Simulation summary

r2SCAN gives ScInS2 [R3m] a mean longitudinal polar phonon of 25 meV.
r2SCAN predicts that CaGeS2 [Pmc21] has a mean longitudinal polar phonon of 30 meV.
r2SCAN gives CaAlH5 [P2_1/c] a mean longitudinal polar phonon of 112 meV.
r2SCAN gives AuInS2 [R-3m] a mean longitudinal polar phonon of 26 meV.